HSE predicts that KInC2O6 (No. 148) has an optical absorption threshold at 10 per micron of 6.519 eV, an optical reflectance for 589 nm light of 5.362 %, a refractive index at 589 nm of 1.603, an extinction coefficient at 589 nm of 0.000, a refractive index at 193 nm of 2.005 and an extinction coefficient at 193 nm of 0.057.

HSE gives Ca2OsBiO6 (No. 148) ((0001) plane strained biaxially by -3%, remaining dimensions unchanged) an optical absorption threshold at 10 per micron of 2.397 eV, an optical reflectance for 589 nm light of 21.23 %, a refractive index at 589 nm of 2.661, an extinction coefficient at 589 nm of 0.330, a refractive index at 193 nm of 2.046 and an extinction coefficient at 193 nm of 0.671.